| Crystal | Symmetry | Case | Functional | Remark | Result |
|---|---|---|---|---|---|
| MgZr₂N | R3̄m, #166 | - | r2SCAN, for the best-conducting or the mean polarisation | above a zero of ε1 at 0.61 eV that is too damped to count | lowest plasmon resonance energy (max-conductivity or avg. polarization) 15.20 eV |
| Ba₂Fe₃F₁₀ | P2₁/c, #14 | - | r2SCAN+U | - | K0 67 GPa |
| NaAg₈Al₄ | I4/mmm, #139 | - | DFT (r2SCAN) | - | net spin moment 0.00 Bohr magnetons per atom |
| chalcopyrite MgSnP₂ | - | - | AMSET without the carriers' screening of phonons (r2SCAN's bands fitted to HSE06's, with spin-orbit coupling) | - | relative contribution of polar optical phonons to electron scattering in the pure crystal at 900 K 92 %; n-type power factor anisotropy at 900 K (AMSET, best-axis peak over worst-axis value at the same doping) 1.6; (S²σ)_max along the best-performing axis (n-type, T = 900 K, AMSET) 46.4 μW/(cm K²); AMSET n-type conductivity at 900 K for n = 10¹⁹ cm⁻³ 68 S/cm; AMSET-calculated mobility at 900 K for an electron concentration of 10¹⁹ cm⁻³ 42 cm²/Vs |
| Ra₃Sc₂O₅I₂ | I4/mmm, #139 | - | AMSET (on r2SCAN's bands) | - | electron mobility in the photodiode 17.6 cm²/Vs; μp in the photodiode 12.1 cm²/Vs |
| Mg₃SeS₂ | P3̄m1, #164 | - | a calculation of effective masses (r2SCAN on HSE06's structure, without spin-orbit coupling) | - | energy of the lowest opposite-spin conduction state above the conduction band minimum 0.00 eV; interband spacing to the next-higher band at the electron band edge 1.61 eV; smallest separation ΔE_min to the next band for near-edge hole states 0.00 eV; minimum eigenvalue of the hole effective-mass tensor 0.73 m_e; hole effective mass in the heaviest direction 38.47 m_e; magnitude of the exchange splitting of the valence band edge 0.00 eV |
| GaAl₂N₃ | Cm, #8 | - | G0W0@r2SCAN (with r2SCAN's spin-orbit coupling added) | - | theoretical minimum direct band gap (G0W0+SOC) 5.23 eV; theoretical minimum direct gap minus fundamental gap from G0W0 with spin-orbit coupling 0.00 eV |
| Zr2Ti2C3 | C2/m | (101) surface | DFT (r2SCAN) | - | E_surf 1.99 J/m2 |
| CaTm₂O₄ | Pnma, #62 | - | DFT (r2SCAN) | - | static dielectric constant ε0 25.5 |
| hcp Y | P6₃/mmc, #194 | - | DFT (r2SCAN) | - | heat of formation 0.00 eV atom⁻¹ |
| Ti₂NbC₃ | Immm, #71 | - | DFT (r2SCAN) | - | net spin moment 0.00 Bohr magnetons per atom |
| SrAl₄O₇ | C2/c, #15 | - | r2SCAN0 | - | net spin moment 0.00 Bohr magnetons per atom |